Calculated properties

We ran PBEsol+SOC on intermetallic TaAu$_3$ [Fm$\bar{3}$m] and found that its V/N is 16.9 Å3/atom. We ran MACE-MPA-0 (machine-learned potential) on Ga$_2$B$_5$N$_6$P [R3m] ((0001) in-plane biaxial strain of -1%) and found that its V/N is 8.0 Å3/atom. We ran r2SCAN meta-GGA on intermetallic Sc$_3$Co$_2$Al$_4$ [P$\bar{6}$] (spin-unpolarized) and found that its V/N is 16.3 Å3/atom. We ran r2SCAN meta-GGA on TiV2NbO8 [P2/m] (at 2.5 GPa) and found that its maximum distance from O to its first-shell neighbors is 2.052 Å and its change in cell volume is -1.198 %. When Cu$_2$WO$_5$ (copper tungsten oxide) [C2/m] is calculated with r2SCAN meta-GGA, the ΔH$_f$ is -1.45 eV per atom. When Hg3Pb2S2Te3 [Cm] is calculated with DFT (PBEsol), the harmonic average of the effective mass of holes over crystal directions is 0.455 m_0. When CaIrAl$_4$Si$_2$ (calcium iridium aluminum silicide) [P4/mmm] ([100]–[001] shear strain: +1.2%) is calculated with optB88-vdW, the density of states N(E) averaged over approximately E$_F$ ± 0.2 eV is 0.205 states/eV per atom, the E$_{strain}$ is 0.419 meV atom⁻¹ and the shear stress is 0.609 GPa. When NbCoGe (niobium cobalt germanide) [Pnma] (ε_[001] = +1.5%, uniaxial) is calculated with r2SCAN meta-GGA, the density of states N(E) averaged over approximately E$_F$ ± 0.4 eV is 0.546 states/eV per atom, the E$_{strain}$ is 2.374 meV atom⁻¹ and the applied uniaxial stress (σ > 0 for tension) is 3.662 GPa. We ran DFT (PBEsol) on La4RuAu3 [Pmm2] and found that its density of states N(E) averaged over approximately E$_F$ ± 0.2 eV is 0.718 states/eV per atom. When hafnium diselenide [R$\bar{3}$m] is calculated with r²SCAN-L, the computed band gap E$_g$ is 0.69 eV. Measurements on HfSe2 (1T) find a band gap of 1.1 eV (indirect). When Ni$_3$S (nickel sulfide) [C2/m] is calculated with MACE-MPA-0 (machine-learned potential), the ΔH$_f$ is -0.15 eV per atom. We ran HSE06 hybrid DFT on Ag4CuAuNb2Te8 [I-4m2] (pressurized to 3 GPa) and found that its change in cell volume is -10.55 %. When Sr$_2$CuSb (strontium copper antimonide) [Fm$\bar{3}$m] is calculated with WC (remark: doubtful: the gap is so narrow that the bands may be inverted), the electron effective mass is 0.15 m_0. We ran r2SCAN meta-GGA on uranium trioxide [Pm$\bar{3}$m] and found that its energy relative to the P212121 phase is -2.40 meV atom⁻¹. When V$_3$SnO$_8$ (vanadium tin oxide) [P2] ((100)-plane biaxial strain: +2.25%, cell clamped out of plane) is calculated with HSE06 hybrid DFT, the maximum atom-resolved spin moment is 1.064 Bohr magnetons. We ran MACE-MPA-0 (machine-learned potential) on Ca$_2$ScCu$_4$Ge$_3$ (calcium scandium copper germanide) [P$\bar{4}$m2] and found that its Voigt–Reuss–Hill shear modulus is 32.34 GPa, its Young's modulus (Voigt–Reuss–Hill average) is 83.85 GPa, its single-crystal elastic constant C11 is 111.3 GPa, its single-crystal elastic constant C12 is 41.45 GPa, its single-crystal elastic constant C13 is 51.65 GPa and its single-crystal elastic constant C33 is 106.2 GPa. We ran HSE06 hybrid DFT on rock-salt titanium carbide [Fm$\bar{3}$m] (ε_[110] = +1%, uniaxial) and found that its density of states N(E) averaged over approximately E$_F$ ± 0.2 eV is 0.093 states/eV per atom. We ran PET-OMAD-S (machine-learned potential) on intermetallic AuCu$_5$ [Pmmn] and found that its V/N is 12.3 Å3/atom. When intermetallic FeCu$_2$ [Fmmm] is calculated with DFT (PBEsol) (remark: not the ground state), the ΔH$_f$ is 0.23 eV per atom. We ran GAM on intermetallic Ta$_4$RuCo$_7$ [P2/m] ((001) in-plane biaxial strain of +1.2%) and found that its magnetic moment is 0.67 μB/atom. When ZrFe$_2$Sb (zirconium iron antimonide) [P6$_3$/mmc] is calculated with PBEsol+SOC (remark: not the ground state), the magnetic moment is 0.68 μB/atom. When TlHgF$_3$ (thallium mercury fluoride) [Pm$\bar{3}$m] is calculated with MS1, the electron effective mass is 0.56 m_0. We ran HSE06+D3(BJ) on C$_3$H$_6$N$_8$O$_6$ [P$\bar{1}$] (remark: without LO-TO splitting) and found that its maximum zone-center phonon frequency (no LO-TO splitting) is 3647 1/cm. We ran SOGGA on intermetallic Co$_2$PtPd [Pmmm] (in the Co$_2$PtCu lattice) and found that its m$_L$ (most magnetic element) is 0.062 Bohr magnetons.